First-principles data

* rhombohedral Fr4ZnP2 (R-3m): DFT (PBEsol) elastic modulus C33 32.34 GPa, elastic modulus C44 5.12 GPa, ν (Hill average) 0.295, polycrystalline P-wave velocity 2.053 km s⁻¹, polycrystalline shear wave velocity 1.108 km s⁻¹, Debye characteristic temperature from elastic data 105.3 K
* Lu2Cl3I3 (P-6): DFT (r2SCAN) elastic modulus C33 93.10 GPa, elastic modulus C44 8.57 GPa, ν (Hill average) 0.224
* ScRhAu2 (P4/mmm): DFT (PBEsol) elastic modulus C33 248.0 GPa, elastic modulus C44 102.7 GPa, ν (Hill average) 0.325, polycrystalline P-wave velocity 4.403 km s⁻¹, polycrystalline shear wave velocity 2.241 km s⁻¹, Debye characteristic temperature from elastic data 295.8 K
* tetragonal Cu2HgSiS4 (I-42m): DFT (r2SCAN) elastic modulus C33 101.7 GPa, elastic modulus C44 39.67 GPa, ν (Hill average) 0.332, polycrystalline P-wave velocity 4.830 km s⁻¹, polycrystalline shear wave velocity 2.425 km s⁻¹, Debye characteristic temperature from elastic data 302.3 K
* Nb4GaSi (I422): DFT (PBEsol) elastic modulus C33 299.9 GPa, elastic modulus C44 134.9 GPa, ν (Hill average) 0.260, polycrystalline P-wave velocity 6.541 km s⁻¹, polycrystalline shear wave velocity 3.727 km s⁻¹, Debye characteristic temperature from elastic data 486.1 K
* trigonal TiSn3S6Te2 (P3m1): HSE06+D3(BJ) elastic modulus C33 45.70 GPa, elastic modulus C44 14.29 GPa, ν (Hill average) 0.258
* tetragonal YRh2NiB (P4/mmm): HISS elastic modulus C33 325.7 GPa, elastic modulus C44 69.93 GPa, ν (Hill average) 0.299, polycrystalline P-wave velocity 5.980 km s⁻¹, polycrystalline shear wave velocity 3.202 km s⁻¹, Debye characteristic temperature from elastic data 445.8 K
* Ca2RhLiN (P4/mmm): DFT (PBEsol) elastic modulus C33 286.9 GPa, elastic modulus C44 31.18 GPa, direction-averaged Drude plasma frequency 4.064 eV, Drude plasma frequency for light polarized in the basal plane 2.592 eV, ħω_p,c 6.009 eV, product of resistivity and electron mean free path, averaged over directions 14.79 10⁻¹⁶ Ω m²
* tetragonal Hf2Sn (I4/mcm): DFT (PBEsol) elastic modulus C33 237.4 GPa, elastic modulus C44 75.47 GPa, direction-averaged Drude plasma frequency 3.529 eV, Drude plasma frequency for light polarized in the basal plane 2.740 eV, ħω_p,c 4.727 eV, product of resistivity and electron mean free path, averaged over directions 21.18 10⁻¹⁶ Ω m²
* rhombohedral Pd4Cu3 (R3): DFT (PBEsol) elastic modulus C33 300.1 GPa, elastic modulus C44 49.80 GPa, ν (Hill average) 0.364, polycrystalline P-wave velocity 4.887 km s⁻¹, polycrystalline shear wave velocity 2.259 km s⁻¹, Debye characteristic temperature from elastic data 319.8 K
* tetragonal BaSrCa2Zn (P4/mmm): DFT (PBEsol) elastic modulus C33 32.05 GPa, elastic modulus C44 7.33 GPa, direction-averaged Drude plasma frequency 2.554 eV, Drude plasma frequency for light polarized in the basal plane 2.549 eV, ħω_p,c 2.565 eV, product of resistivity and electron mean free path, averaged over directions 21.17 10⁻¹⁶ Ω m²
* tetragonal Ni2AuCd (P4/mmm): DFT (PBEsol) elastic modulus C33 170.0 GPa, elastic modulus C44 102.7 GPa, ν (Hill average) 0.376, polycrystalline P-wave velocity 4.220 km s⁻¹, polycrystalline shear wave velocity 1.879 km s⁻¹, Debye characteristic temperature from elastic data 262.3 K
* Be5MgS4Te2 (P3m1): DFT (PBEsol) elastic modulus C33 165.1 GPa, elastic modulus C44 30.03 GPa, ν (Hill average) 0.267, polycrystalline P-wave velocity 6.015 km s⁻¹, polycrystalline shear wave velocity 3.390 km s⁻¹, Debye characteristic temperature from elastic data 427.8 K
* tetragonal Zr5Ag (P4/mmm): DFT (PBEsol) elastic modulus C33 136.4 GPa, elastic modulus C44 57.75 GPa, direction-averaged Drude plasma frequency 3.783 eV, Drude plasma frequency for light polarized in the basal plane 4.065 eV, ħω_p,c 3.143 eV, product of resistivity and electron mean free path, averaged over directions 12.27 10⁻¹⁶ Ω m²
* Zr3AlCN (P-3m1): DFT (PBEsol) elastic modulus C33 265.5 GPa, elastic modulus C44 112.9 GPa, ν (Hill average) 0.230, polycrystalline P-wave velocity 7.121 km s⁻¹, polycrystalline shear wave velocity 4.219 km s⁻¹, Debye characteristic temperature from elastic data 562.5 K
* trigonal TiNb3S5Se3 (P3m1): rVV10 elastic modulus C33 53.36 GPa, elastic modulus C44 8.21 GPa, ν (Hill average) 0.279
* Sr2ScLaIr (P4/mmm): hybrid DFT (HSE06) elastic modulus C33 101.2 GPa, elastic modulus C44 17.67 GPa, ν (Hill average) 0.289, polycrystalline P-wave velocity 3.549 km s⁻¹, polycrystalline shear wave velocity 1.933 km s⁻¹, Debye characteristic temperature from elastic data 190.8 K
* tetragonal Ta4AuIn3 (P4/mmm): DFT (PBEsol) elastic modulus C33 229.3 GPa, elastic modulus C44 83.41 GPa, ν (Hill average) 0.346, polycrystalline P-wave velocity 4.066 km s⁻¹, polycrystalline shear wave velocity 1.971 km s⁻¹, Debye characteristic temperature from elastic data 249.6 K
* tetragonal BaMgCu (P4/nmm): DFT (PBEsol) elastic modulus C33 17.02 GPa, elastic modulus C44 12.78 GPa, ν (Hill average) 0.255, polycrystalline P-wave velocity 2.777 km s⁻¹, polycrystalline shear wave velocity 1.593 km s⁻¹, Debye characteristic temperature from elastic data 172.9 K
* hexagonal WTaTiC3 (P-6): rev-vdW-DF2 elastic modulus C33 742.1 GPa, elastic modulus C44 85.45 GPa, ν (Hill average) 0.298, polycrystalline P-wave velocity 6.386 km s⁻¹, polycrystalline shear wave velocity 3.423 km s⁻¹, Debye characteristic temperature from elastic data 513.4 K
* Na2BaO2 (P-3m1): DFT (PBEsol) elastic modulus C33 96.08 GPa, elastic modulus C44 41.75 GPa, ν (Hill average) 0.256, polycrystalline P-wave velocity 5.043 km s⁻¹, polycrystalline shear wave velocity 2.889 km s⁻¹, Debye characteristic temperature from elastic data 373.8 K
* trigonal BaLaCu2Ge2 (P-3m1): DFT (PBEsol) elastic modulus C33 86.63 GPa, elastic modulus C44 30.23 GPa, direction-averaged Drude plasma frequency 3.256 eV, Drude plasma frequency for light polarized in the basal plane 3.862 eV, ħω_p,c 1.405 eV, product of resistivity and electron mean free path, averaged over directions 22.19 10⁻¹⁶ Ω m²
* Nb4ZnSnC2 (P-6m2): DFT (PBEsol) elastic modulus C33 260.2 GPa, elastic modulus C44 103.9 GPa, ν (Hill average) 0.264, polycrystalline P-wave velocity 6.116 km s⁻¹, polycrystalline shear wave velocity 3.463 km s⁻¹, Debye characteristic temperature from elastic data 466.2 K
* tetragonal CaPd3B (P4mm): hybrid DFT (HSE06) elastic modulus C33 167.0 GPa, elastic modulus C44 8.05 GPa, ν (Hill average) 0.413
* tetragonal Fr2KInH2F4 (I4/mmm): hybrid DFT (HSE06) elastic modulus C33 38.61 GPa, elastic modulus C44 10.54 GPa, ν (Hill average) 0.278, polycrystalline P-wave velocity 2.894 km s⁻¹, polycrystalline shear wave velocity 1.605 km s⁻¹, Debye characteristic temperature from elastic data 193.8 K
* rhombohedral MgGeTe2 (R-3m): DFT (PBEsol) elastic modulus C33 80.66 GPa, elastic modulus C44 37.18 GPa, ν (Hill average) 0.255, polycrystalline P-wave velocity 4.104 km s⁻¹, polycrystalline shear wave velocity 2.355 km s⁻¹, Debye characteristic temperature from elastic data 262.8 K
* rhombohedral Ba2AgO2I (R-3m): DFT (PBEsol) elastic modulus C33 68.36 GPa, elastic modulus C44 12.88 GPa, ν (Hill average) 0.355, polycrystalline P-wave velocity 3.395 km s⁻¹, polycrystalline shear wave velocity 1.610 km s⁻¹, Debye characteristic temperature from elastic data 178.2 K
* tetragonal Ti4TaMo3Al2 (P4mm): DFT (PBEsol) elastic modulus C33 228.8 GPa, elastic modulus C44 36.69 GPa, ν (Hill average) 0.353, polycrystalline P-wave velocity 5.489 km s⁻¹, polycrystalline shear wave velocity 2.619 km s⁻¹, Debye characteristic temperature from elastic data 349.4 K
* TiTa2Mo3 (P4/mmm): DFT (PBEsol) elastic modulus C33 322.7 GPa, elastic modulus C44 40.71 GPa, ν (Hill average) 0.384, polycrystalline P-wave velocity 4.967 km s⁻¹, polycrystalline shear wave velocity 2.158 km s⁻¹, Debye characteristic temperature from elastic data 287.9 K
* hexagonal Zr4AlSiN2 (P-6m2): DFT (PBEsol) elastic modulus C33 269.1 GPa, elastic modulus C44 123.7 GPa, ν (Hill average) 0.250, polycrystalline P-wave velocity 7.000 km s⁻¹, polycrystalline shear wave velocity 4.043 km s⁻¹, Debye characteristic temperature from elastic data 534.9 K
* tetragonal MnGaSi (I4/mmm): DFT (PBEsol) elastic modulus C33 260.1 GPa, elastic modulus C44 59.30 GPa, ν (Hill average) 0.278, polycrystalline P-wave velocity 6.318 km s⁻¹, polycrystalline shear wave velocity 3.503 km s⁻¹, Debye characteristic temperature from elastic data 492.2 K
* tetragonal ZrTiRh (P4/nmm): DFT (PBEsol) elastic modulus C33 196.9 GPa, elastic modulus C44 80.72 GPa, ν (Hill average) 0.330, polycrystalline P-wave velocity 5.485 km s⁻¹, polycrystalline shear wave velocity 2.765 km s⁻¹, Debye characteristic temperature from elastic data 360.4 K